* a-SiO$_2$ slab with 4.1 surface OH per nm², bis(ethylcyclopentadienyl)ruthenium adsorbed on a full inhibitor layer of trimethoxy(phenyl)silane (bound by SiPh(OMe)3 + H* → SiC8H11O2* + CH4O; 2.1 per nm²), 1.45 nm² supercell: ωB97M-V//r2SCAN+rVV10 (remark: not checked against measurements; one patch of a glass that a learned potential made; the slab has a lower form) adsorption energy of the intact molecule, negative when bound -0.88 eV